Computed values

When Li3AsO4 in P-43n (-1.5% biaxial strain in the (001) plane) is calculated with LAK, the median energy of optical excitations is 11.49 eV.
We ran rVV10 on NbTe6Ti2 in C2/m (remark: without LO-TO splitting) and found that its ω_max(Γ) is 248 1/cm.
We ran GGA-PBEsol on CdH6Si in R-3 and found that its compression modulus is 23 GPa.
We ran LDA on MnFe5Cd4 in P4/mmm and found that its orbital part of the moment on the most strongly magnetic element is 0.061 μB, its isotropic Poisson ratio (VRH) is 0.329, its polycrystalline P-wave velocity is 5.037 km s⁻¹, its isotropic aggregate VS is 2.542 km s⁻¹ and its θD from elastic constants is 356.6 K.
When MgY2 in I4/mmm is calculated with GGA-PBEsol, the θD from elastic constants is 270.1 K.
When ZrNb2Si2C5 in P3m1 is calculated with r²SCAN, the ΔEf is -0.06 eV per atom.
When AgGa3Y2Zn4 in P-4m2 is calculated with PET-OMat-S (machine-learned potential), the cell volume per atom is 18.8 Å³ per atom.
When MnFeCo20Ni2 in Amm2 is calculated with BEEF-vdW, the mean density of states in a window of roughly ±0.4 eV centred on EF is 1.110 states/eV per atom, the spin polarization near the Fermi level is -38.97 % and the maximum site-projected spin moment is 2.254 μB.